First-principles data

Formula; System; Functional; Calculated energy gap [eV]
BaCl₂; slab model of the (001) surface, ca. 9 Å thick; DFT-HSE06; 6.46